According to r²SCAN, tetragonal K2HgBi (space group No. 139) has a magnetic polarization J of 0.00 T and a spin polarization ratio at the Fermi energy (absolute value) of 0.0 %.